First-principles data

crystal  space group  system  theory  result  lab value
SrPdSi  P213  (100) surface  r²SCAN  surface energy 1.14 J/m²  -
AlRu34O2  P3m1  -  r²SCAN  V/N 13.3 Å³ per atom  -
Nb2Zn2Se5  C2/m  -  r²SCAN+rVV10  E_f -0.75 eV/atom  -
Ge2MoN4  P63/mmc  -  r²SCAN  E_f -0.35 eV/atom  -
In2TaO5  Immm  -  r²SCAN  calculated density 6.82 g cm⁻³; energy relative to competing phases 237 meV/atom; cohesive energy 5.49 eV/atom; D(EF) 0.27 per eV per atom  -
In2AsN  P21  -  r²SCAN+rVV10  E_f -0.17 eV/atom  -
(10-1)-oriented PtZr4Si4 surface  C2/m  -  r²SCAN  electron work function 3.50 eV  -
tetragonal CuFe2O4  I41/amd  -  HSE06  highest magnetic moment on any atom 4.04 μB; volume magnetization μ0M 1.42 T  CuFe2O4 (tetragonal spinel, I41/amd): saturation magnetisation 0.17 T (298 K, slow cooled)
CuSr4O5  Pmmn  -  r²SCAN  V/N 15.6 Å³ per atom  -
MnO (manganese monoxide)  Pbca  -  r²SCAN+U  net spin moment 0.00 μB/atom  -
FeCaO2  P21/m  -  PBEsol+DMFT at 600 K  DMFT fractional weight of one magnetic ion species in the states at the poorer gap edge 74 %  -
Sc2TeO6 (scandium tellurate)  P-31c  treated as non-magnetic  r²SCAN+rVV10  E_f -2.68 eV/atom  -
Ta2S5  C2/m  -  rev-vdW-DF2  V/N 22.0 Å³ per atom  -
Ba2C  C2/m  -  r²SCAN  net spin moment 0.00 μB/atom  -
(100)-oriented FeMnF5 surface  Cmcm  -  r²SCAN+U  surface energy 0.55 J/m²  -
UZnCaO5  Pca21  -  r²SCAN  calculated density 6.50 g cm⁻³; energy relative to competing phases 70 meV/atom; cohesive energy 5.85 eV/atom  -